Calculated properties

* MgSe (P6_3mc, no. 186): LDA calculated E_g (direct) 2.584 eV; vs experiment: MgSe (zinc blende, F-43m): band gap = 4.05 eV (300 K)